PBE0-D3(BJ)/SMD//B3LYP-D4 predicts that the wet-etch step in which HF in water breaks the Ti-O bond of the TiO$_{2}$ cluster model Ti(OH)$_{3}$-OTi(OH)$_{3}$ (3 further explicit waters, etchant at 1 mol/L, a path on which the metal first binds the new group) (remark: this method missed its lab check; the change with temperature is unreliable; the metal has fewer neighbors than in many solids, so may react far more easily than its film; the metal may hold too few waters; ωB97M-V's barriers on metals are below measured ones; forms with a further bridge, which can be much lower, were left out) has a log10 of the pseudo-first-order Eyring rate constant per bond in s⁻¹ at 80 °C and 1 mol/L etchant of 4.9.
PBE0-D3(BJ)//ωB97X-D3(BJ) predicts that the gas-phase ion-pair formation e⁻ + Mg(tBu)2 → Mg(tBu)⁻ + tBu⁺ + e⁻ (remark: not checked against measurements) has a thermochemical threshold at 0 K of 7.52 eV.
LAK on r2SCAN geometries gives an O atom (bonded to 2 In and 1 Ga at 1.84 to 2.13 Å) in a-InGaZnO (In:Ga:Zn = 4:1:1) (defect-free, quenched sample 7) (remark: such values missed their lab check; a learned potential made the glass) a ¹⁷O quadrupolar coupling constant C_Q of 5.05 MHz.
optB88-vdW//rev-vdW-DF2 gives Zn(C$_{2}$H$_{5}$)$_{2}$(ads) on C$_{2}$H$_{5}$-precovered Ir(111) with a C$_{2}$H$_{5}$ areal density of 4.8 × 10^14 cm⁻² (1.03 nm² cell) (remark: the same calculation in rev-vdW-DF2 missed its lab check on clean surfaces; it may split as it lands) an adsorption energy E$_{ads}$ (negative = bound) of -0.74 eV.